Computed values

| crystal | symmetry | system | experiment | theory | result |
|---|---|---|---|---|---|
| Ca2AuP | Fm-3m | - | - | GGA-PBEsol | polycrystalline Poisson's ratio ν (Hill average) 0.257; isotropic aggregate VP 4.298 km/s; isotropic aggregate VS 2.459 km/s; ΘD (elastic) 290.7 K |
| ScZr3O | Pm-3m | - | - | GGA-PBEsol | polycrystalline Poisson's ratio ν (Hill average) 0.283; isotropic aggregate VP 5.854 km/s; isotropic aggregate VS 3.221 km/s; ΘD (elastic) 406.5 K |
| aluminum orthoarsenate | F-43m | - | - | BLYP | polycrystalline Poisson's ratio ν (Hill average) 0.359; isotropic aggregate VP 7.995 km/s; isotropic aggregate VS 3.752 km/s; ΘD (elastic) 456.5 K |
| Si4GeSn3 | P-43m | - | - | BLYP | polycrystalline Poisson's ratio ν (Hill average) 0.177; HV (empirical estimate) 5.601 GPa; isotropic aggregate VP 4.894 km/s; isotropic aggregate VS 3.065 km/s; ΘD (elastic) 329.2 K |
| NbNi5 | F-43m | - | - | HSE | polycrystalline Poisson's ratio ν (Hill average) 0.294; isotropic aggregate VP 6.380 km/s; isotropic aggregate VS 3.449 km/s; ΘD (elastic) 507.3 K |
| NbMoSi2 | Imm2 | - | - | GGA-PBEsol | polycrystalline Poisson's ratio ν (Hill average) 0.324; isotropic aggregate VP 6.628 km/s; isotropic aggregate VS 3.383 km/s; ΘD (elastic) 450.6 K |
| zinc-blende copper monoiodide | - | external pressure of 1 GPa | CuI (zincblende, F-43m) at ambient pressure: longitudinal speed of sound = 2.797 km/s (single crystal, 300 K, Hill average of single-crystal constants, ultrasonic pulse), Debye temperature = 181 K | LDA | polycrystalline Poisson's ratio ν (Hill average) 0.366; isotropic aggregate VP 3.660 km/s; isotropic aggregate VS 1.685 km/s; ΘD (elastic) 193.5 K |
| rock-salt calcium monoselenide | Fm-3m | - | - | LDA | polycrystalline Poisson's ratio ν (Hill average) 0.230; isotropic aggregate VP 5.162 km/s; isotropic aggregate VS 3.057 km/s; ΘD (elastic) 347.8 K |
| LiBa2RuO6 | Fm-3m | - | - | GGA-PBEsol | polycrystalline Poisson's ratio ν (Hill average) 0.281; isotropic aggregate VP 5.113 km/s; isotropic aggregate VS 2.824 km/s; ΘD (elastic) 401.5 K |
| BeGaB | F-43m | - | - | AM05 | polycrystalline Poisson's ratio ν (Hill average) 0.191; isotropic aggregate VP 7.815 km/s; isotropic aggregate VS 4.829 km/s; ΘD (elastic) 732.1 K |
| NbRuMo2 | F-43m | - | - | HSE | polycrystalline Poisson's ratio ν (Hill average) 0.317; isotropic aggregate VP 6.420 km/s; isotropic aggregate VS 3.326 km/s; ΘD (elastic) 445.5 K |
| Zr3GeO8 | P-43m | - | - | HSE | polycrystalline Poisson's ratio ν (Hill average) 0.316; isotropic aggregate VP 7.834 km/s; isotropic aggregate VS 4.065 km/s; ΘD (elastic) 614.1 K |